DFT results

Compound; Symmetry; Method; Result
trigonal MoSe₂; P31m; derived from perturbation theory for the dielectric response (r2SCAN); "greatest of the three principal refractive indices 4.78; average Mo BEC -1.88 e"
trigonal Pb₃Te₂Se; P-3m1; derived from perturbation theory for the dielectric response (r2SCAN); "greatest of the three principal refractive indices 4.66; average Pb BEC 5.44 e"
monoclinic ScBiPbSe₄; P2/m; derived from perturbation theory for the dielectric response (r2SCAN); "greatest of the three principal refractive indices 3.78; average Pb BEC 5.41 e"
Ba2IrTaO6; Fm-3m; derived from perturbation theory for the dielectric response (r2SCAN); "greatest of the three principal refractive indices 2.45; maximum principal value of the tantalum Born effective charge tensor 8.30 e"
MoTeO6; R-3; derived from perturbation theory for the dielectric response (r2SCAN); "greatest of the three principal refractive indices 2.59; maximum principal value of the molybdenum Born effective charge tensor 8.96 e"
γ-In₂S₃; P-3m1; derived from perturbation theory for the dielectric response (r2SCAN); "greatest of the three principal refractive indices 2.73; average In BEC 3.32 e"
orthorhombic Ta₂O₅; Cmmm; derived from perturbation theory for the dielectric response (r2SCAN); "greatest of the three principal refractive indices 2.44; maximum principal value of the tantalum Born effective charge tensor 9.80 e"
rhombohedral Bi₂PbPo₂Te₂; R-3m; derived from perturbation theory for the dielectric response (r2SCAN); "greatest of the three principal refractive indices 5.85; average Bi BEC 6.80 e"
monoclinic MoWO₆; P2₁; derived from perturbation theory for the dielectric response (r2SCAN); "greatest of the three principal refractive indices 2.51; maximum principal value of the molybdenum Born effective charge tensor 8.98 e"
orthorhombic HfS₂; Pnma; derived from perturbation theory for the dielectric response (r2SCAN); "greatest of the three principal refractive indices 3.38; maximum principal value of the hafnium Born effective charge tensor 4.75 e"
orthorhombic PdPS; Pbcn; derived from perturbation theory for the dielectric response (r2SCAN); "greatest of the three principal refractive indices 3.78; average Pd BEC -0.73 e"
tetragonal HfBa₂Te₂Se₂; I4/mmm; derived from perturbation theory for the dielectric response (r2SCAN); "greatest of the three principal refractive indices 2.90; maximum principal value of the hafnium Born effective charge tensor 8.27 e"
TlCa2SbTe4; Cmmm; derived from perturbation theory for the dielectric response (r2SCAN); "greatest of the three principal refractive indices 4.29; average Sb BEC 7.65 e"
beta-V₂O₅; P2₁/m; derived from perturbation theory for the dielectric response (r2SCAN); "greatest of the three principal refractive indices 2.72; maximum principal value of the vanadium Born effective charge tensor 7.29 e"
orthorhombic MoO₃; Pmc2₁; derived from perturbation theory for the dielectric response (r2SCAN); "greatest of the three principal refractive indices 2.62; maximum principal value of the molybdenum Born effective charge tensor 10.44 e"
orthorhombic GeSe; -; derived from perturbation theory for the dielectric response (r2SCAN); "greatest of the three principal refractive indices 3.67; average Ge BEC 2.59 e"